DFT results

MgHf₂Zr₃N₆ [C2/m] by r2SCAN meta-GGA → Mg-site Vzz -0.21 ×10²¹ V/m², EFG asymmetry parameter η at the Mg site 0.06, Mg NQCC (absolute value) 0.995 MHz, frequency of the uppermost Mg NQR line 0.298 MHz, Hf-site Vzz 3.03 ×10²¹ V/m², EFG asymmetry parameter η at the Hf site 0.51
Sc₆NiRh₂ [Fmmm] by r2SCAN meta-GGA → Ni-site Vzz 0.74 ×10²¹ V/m², EFG asymmetry parameter η at the Ni site 0.36, Ni NQCC (absolute value) 2.90 MHz, frequency of the uppermost Ni NQR line 1.48 MHz, Rh-site Vzz -1.41 ×10²¹ V/m², EFG asymmetry parameter η at the Rh site 0.51
ordered Hf₀.₅Zr₂.₅In₂ [P4/mmm] by r2SCAN meta-GGA → Hf-site Vzz -9.08 ×10²¹ V/m², EFG asymmetry parameter η at the Hf site 0.00, Hf NQCC (absolute value) 740 MHz, frequency of the uppermost Hf NQR line 159 MHz
Ba7In2P2 [Cmmm] by r2SCAN meta-GGA → In-site Vzz 5.69 ×10²¹ V/m², EFG asymmetry parameter η at the In site 0.62, In NQCC (absolute value) 106 MHz, frequency of the uppermost In NQR line 17.1 MHz, P-site Vzz 1.75 ×10²¹ V/m², EFG asymmetry parameter η at the P site 0.78
CsCuBr₃ [C222₁] by r2SCAN+U+rVV10 → Cu-site Vzz -9.70 ×10²¹ V/m², EFG asymmetry parameter η at the Cu site 0.11, Cu NQCC (absolute value) 51.6 MHz, frequency of the uppermost Cu NQR line 25.8 MHz
CuSn2 [I4/mcm] by r2SCAN meta-GGA → Cu-site Vzz -1.68 ×10²¹ V/m², EFG asymmetry parameter η at the Cu site 0.00, Cu NQCC (absolute value) 8.95 MHz, frequency of the uppermost Cu NQR line 4.48 MHz, Sn-site Vzz -4.11 ×10²¹ V/m², EFG asymmetry parameter η at the Sn site 0.22
Bi₂MgSe₄ [R3̄m] by r2SCAN+rVV10 → Mg-site Vzz 0.23 ×10²¹ V/m², EFG asymmetry parameter η at the Mg site 0.00, Mg NQCC (absolute value) 1.13 MHz, frequency of the uppermost Mg NQR line 0.339 MHz, Bi-site Vzz 1.29 ×10²¹ V/m², EFG asymmetry parameter η at the Bi site 0.00
Y₂FePt₉ [P4/mmm] by r2SCAN meta-GGA → Fe-site Vzz -1.63 ×10²¹ V/m², EFG asymmetry parameter η at the Fe site 0.00
LaCuO₃ [P4/mbm] by r2SCAN meta-GGA → La-site Vzz 13.1 ×10²¹ V/m², EFG asymmetry parameter η at the La site 0.08, La NQCC (absolute value) 65.4 MHz, frequency of the uppermost La NQR line 14.0 MHz, Cu-site Vzz 0.03 ×10²¹ V/m², EFG asymmetry parameter η at the Cu site 0.00
LuNpO₃ [Pnma] by r2SCAN+U → Lu-site Vzz 5.54 ×10²¹ V/m², EFG asymmetry parameter η at the Lu site 0.13, Lu NQCC (absolute value) 467 MHz, frequency of the uppermost Lu NQR line 100 MHz
BaPtAl₄Ge₂ [R3̄m] by r2SCAN meta-GGA → Ba-site Vzz -5.64 ×10²¹ V/m², EFG asymmetry parameter η at the Ba site 0.00, Ba NQCC (absolute value) 32.2 MHz, frequency of the uppermost Ba NQR line 16.1 MHz, Ge-site Vzz -1.90 ×10²¹ V/m², EFG asymmetry parameter η at the Ge site 0.00
NaMn(CN)3 [R-3] by r2SCAN meta-GGA → N-site Vzz -5.69 ×10²¹ V/m², EFG asymmetry parameter η at the N site 0.24, N NQCC (absolute value) 2.81 MHz, frequency of the uppermost N NQR line 2.28 MHz
La2BiS [R-3m] by r2SCAN+rVV10 → La-site Vzz 1.93 ×10²¹ V/m², EFG asymmetry parameter η at the La site 0.00, La NQCC (absolute value) 9.61 MHz, frequency of the uppermost La NQR line 2.06 MHz, Bi-site Vzz 3.09 ×10²¹ V/m², EFG asymmetry parameter η at the Bi site 0.00
SrSnS₂ [Pmn2₁] by r2SCAN+rVV10 → Sr-site Vzz 2.27 ×10²¹ V/m², EFG asymmetry parameter η at the Sr site 0.60, Sr NQCC (absolute value) 16.7 MHz, frequency of the uppermost Sr NQR line 2.71 MHz, Sn-site Vzz 6.78 ×10²¹ V/m², EFG asymmetry parameter η at the Sn site 0.43
CuSbBO₅ [C2/c] by r2SCAN+U → Cu-site Vzz -15.5 ×10²¹ V/m², EFG asymmetry parameter η at the Cu site 0.87, Cu NQCC (absolute value) 82.6 MHz, frequency of the uppermost Cu NQR line 46.2 MHz, Sb-site Vzz -8.12 ×10²¹ V/m², EFG asymmetry parameter η at the Sb site 0.74
Zr₄InPN₂ [P6̄m2] by r2SCAN meta-GGA → In-site Vzz -25.8 ×10²¹ V/m², EFG asymmetry parameter η at the In site 0.00, In NQCC (absolute value) 482 MHz, frequency of the uppermost In NQR line 80.3 MHz, P-site Vzz -0.08 ×10²¹ V/m², EFG asymmetry parameter η at the P site 0.00